With HISS, we obtain for the (11-20) surface of CdSe2Te2Zn3 (P3m1, #156) (4.2 Å thick film) an ionisation energy of 6.64 eV.
Calculations on a 2D form of I6LuSb (C2, #5) (2 ML) with rVV10 yield an ionisation energy of 6.25 eV.
With rev-vdW-DF2+U, we obtain for a 2D form of C6FeN6Sn2 (P-3, #147) (2 ML) an ionisation energy of 5.81 eV.
Calculations on the (010) surface of Br3K2Tl (Immm, #71) (9.8 Å thick film) with HSE06 hybrid DFT yield an ionisation energy of 6.21 eV.
Calculations on a 2D form of Mo2SSe5W (Cm, #8) (2 ML) with r²SCAN+D3(BJ) (remark: doubtful) yield an ionisation energy of 5.50 eV.
With HISS, we obtain for the (100) surface of Al5As2P3 (C2, #5) (17.6 Å thick film) an ionisation energy of 5.71 eV.
With HSE12, we obtain for the (100) surface of Rb2AgNbS4 (Fddd) (5.8 Å film) an ionisation energy of 4.38 eV.
Calculations on the (010) surface of CdHg4S2Se3 (Imm2) (8.5 Å film) with SOGGA yield an ionisation energy of 5.41 eV.
With HSE06 hybrid DFT, we obtain for the (100) surface of alpha-O4Sr2V (I4/mmm, #139) (3.8 Å thick film) an ionisation energy of 3.03 eV.
With r2SCAN meta-GGA, we obtain for a neutral S vacancy (4-fold site) in a sheet of Sn2S3 (30-atom cell) an ionisation energy of 5.46 eV.
Calculations on the (101) surface of Cu2O (P43212) (7.0 Å film) with r²SCAN+D3(BJ)-ATM (remark: doubtful: the cells may differ in a second way, such as a distortion that only some of them made, so their differences needn't come from the stated change) yield an ionisation energy of 5.04 eV. In the lab, Cu2O (Pn-3m) shows an ionisation energy of 5.4 eV.
With GAM, we obtain for a sheet of gray As (R-3m) (2 layers) an ionisation energy of 4.94 eV.
Calculations on a neutral vacant Te site in a sheet of BiSiTe3 (supercell of 30 atoms) with DFT-LDA (remark: doubtful) yield an ionisation energy of 5.39 eV.
Calculations on the (11-20) surface of PbSSeSn (R3m, #160) (4.2 Å thick film) with MS1 (remark: doubtful: the cells may differ in a second way, such as a distortion that only some of them made, so their differences needn't come from the stated change) yield an ionisation energy of 4.71 eV.
Calculations on the (100) surface of InAlSb2 (P-4m2) (20.2 Å film) with SOGGA yield an ionisation energy of 4.53 eV.
With r2SCAN meta-GGA, we obtain for the (010) surface of Sc2Ge2Se5 (Cm) (5.5 Å film) an ionisation energy of 5.33 eV.